Calculated properties

| compound | symmetry | theory | result |
|---|---|---|---|
| Hf1 O4 Zr1 | Pc | PBEsol | average distance from Hf to its 7 nearest neighbors 2.134 angstrom; average distance from Zr to its 7 nearest neighbors 2.155 angstrom |
| HfTiS4 | Pc | PBE | average distance from Hf to its 7 nearest neighbors 2.598 angstrom |